First-principles data

HISS gives Sn4TeS7 in P3m1 (+1.5% biaxial strain in the (0001) plane) a calculated Eg (direct) of 1.847 eV and a hole effective mass (harmonic mean over directions) of 0.528 m0.
PET-OMAD-S (machine-learned potential) predicts that BWO in C2/m (biaxially strained by -3% in the (100) plane, cell otherwise fixed) has a strain energy of 27.27 meV per atom and a mean in-plane stress (negative in compression) of -11.29 GPa.
MS2 gives MnAu2Sn in Fm-3m a magnetic moment per atom of 1.1 Bohr magnetons per atom.
r2SCAN+SOC predicts that Li₃In in I4/mmm (using the Pd₃In cell parameters) has a density of states within about 0.2 eV of the Fermi energy of 0.335 states/eV per atom and a mean carrier speed at the Fermi energy of 9.061 10⁵ m/s.